First-principles data

ωB97X-D3(BJ) predicts that the product complex of the gas-phase ligand exchange SiH2I2 + Al(N(CH3)2)3 → SiHI2N(CH3)2 + AlH(N(CH3)2)2 (singlet) has a relative entropy at 298 K and 1 bar (vs. separated reactants) of -209.3 J/(mol K), a Si–N distance for the extra bond between the two reactants of 2.02 Å, a Mayer bond order of the extra silicon–nitrogen bond connecting the two reactant fragments of 0.64 and a Σq_Hirshfeld (atoms of reactant 1) of -0.26 e.

ωB97X-D3(BJ) predicts that the reactant complex of the gas-phase protolysis TaH2(CH3O)Cp2 + CH3OH → TaH(CH3O)2Cp2 + H2 (S = 0) has a relative entropy at 298 K and 1 bar (vs. separated reactants) of -150.7 J/(mol K) and a Σq_Hirshfeld (atoms of reactant 1) of 0.10 e.

ωB97X-D3(BJ) predicts that the reactant complex of the gas-phase abstraction Ru(Me-amd)2(CO)2 + OH → Ru(CH3NC(CH2)NCH3)(Me-amd)(CO)2 + H2O (doublet; Me-amd: N,N'-dimethylacetamidinate) has a relative entropy at 298 K and 1 bar (vs. separated reactants) of -133.3 J/(mol K), a N–O distance for the extra bond between the two reactants of 2.28 Å, a Mayer bond order of the extra nitrogen–oxygen bond connecting the two reactant fragments of 0.27, a Σq_Hirshfeld (atoms of reactant 1) of 0.16 e and a fragment spin population of reactant 1 of 0.26.

ωB97X-D3(BJ) gives the AlH(CH3)2···GeH2 reactant complex on the gas-phase insertion pathway to Al(GeH3)(CH3)2 (S = 0) a relative entropy at 298 K and 1 bar (vs. separated reactants) of -170.2 J/(mol K), an Al–H distance for the extra bond between the two reactants of 1.76 Å, a Mayer bond order of the extra aluminum–hydrogen bond connecting the two reactant fragments of 0.42, a C–Ge distance for the extra bond between the two reactants of 2.17 Å, a Mayer bond order of the extra carbon–germanium bond connecting the two reactant fragments of 0.66 and a Σq_Hirshfeld (atoms of reactant 1) of 0.05 e.

ωB97X-D3(BJ) gives the GaClF2···SiCl3F product complex formed by gas-phase ligand exchange between GaF3 and SiCl4 (S = 0) a relative entropy at 298 K and 1 bar (vs. separated reactants) of -130.3 J/(mol K) and a Σq_Hirshfeld (atoms of reactant 1) of -0.12 e.

ωB97X-D3(BJ) predicts that the reactant-side complex on the gas-phase abstraction pathway from Ta(CH3)3Cl2 + Br to Ta(CH2)(CH3)2Cl2 + HBr (calculated as a doublet) has a relative entropy at 298 K and 1 bar (vs. separated reactants) of -123.2 J/(mol K), a Ta–Br distance for the extra bond between the two reactants of 2.88 Å, a Mayer bond order of the extra tantalum–bromine bond connecting the two reactant fragments of 0.37, a Cl–Br distance for the extra bond between the two reactants of 2.68 Å, a Mayer bond order of the extra chlorine–bromine bond connecting the two reactant fragments of 0.41 and a Σq_Hirshfeld (atoms of reactant 1) of 0.00 e.

ωB97X-D3(BJ) gives the product complex formed when Sc(N(CH3)2)3 is protonolyzed by N2H4 in the gas phase to Sc(N(CH3)2)2(NH2NH) and HN(CH3)2 (S = 0) a relative entropy at 298 K and 1 bar (vs. separated reactants) of -158.3 J/(mol K) and a Σq_Hirshfeld (atoms of reactant 1) of 0.04 e.

ωB97X-D3(BJ) gives an intermediate of the gas-phase ligand exchange WOF4 + Al(N(CH3)2)3 → WO(N(CH3)2)F3 + Al(N(CH3)2)2F (singlet state, after bond formation but before bond cleavage) a relative entropy at 298 K and 1 bar (vs. separated reactants) of -187.2 J/(mol K) and a Σq_Hirshfeld (atoms of reactant 1) of -0.08 e.

ωB97X-D3(BJ) predicts that the reactant complex of the gas-phase protolysis Ta(OH)2Br3 + H2O → Ta(OH)3Br2 + HBr (singlet) has a relative entropy at 298 K and 1 bar (vs. separated reactants) of -125.9 J/(mol K) and a Σq_Hirshfeld (atoms of reactant 1) of -0.20 e.

ωB97X-D3(BJ) gives the reactant complex of the gas-phase oxidative addition Ru(Me-amd)2(CO) + SiH2Cl2 → Ru(Me-amd)2(SiH2Cl)Cl(CO) (singlet; Me-amd: N,N'-dimethylacetamidinate) a relative entropy at 298 K and 1 bar (vs. separated reactants) of -205.4 J/(mol K), a Ru–H distance for the extra bond between the two reactants of 1.61 Å, a Mayer bond order of the extra ruthenium–hydrogen bond connecting the two reactant fragments of 0.59, a N–Si distance for the extra bond between the two reactants of 2.11 Å, a Mayer bond order of the extra nitrogen–silicon bond connecting the two reactant fragments of 0.44 and a Σq_Hirshfeld (atoms of reactant 1) of 0.29 e.

ωB97X-D3(BJ) predicts that the product complex of the gas-phase protolysis Ru(Me-amd)2(CO)2 + CH3OH → Ru(Me-amd)(CH3O)(CO)2 + HMe-amd (singlet; HMe-amd: N,N'-dimethylacetamidine, Me-amd: N,N'-dimethylacetamidinate) has a relative entropy at 298 K and 1 bar (vs. separated reactants) of -196.9 J/(mol K) and a Σq_Hirshfeld (atoms of reactant 1) of 0.21 e.

ωB97X-D3(BJ) gives an intermediate of the gas-phase ligand exchange WH3F3 + AlH3 → WH4F2 + AlH2F (singlet, with both the old and the new bonds) a relative entropy at 298 K and 1 bar (vs. separated reactants) of -159.8 J/(mol K), a W–Al distance for the extra bond between the two reactants of 2.93 Å, a Mayer bond order of the extra tungsten–aluminum bond connecting the two reactant fragments of 0.17 and a Σq_Hirshfeld (atoms of reactant 1) of 0.01 e.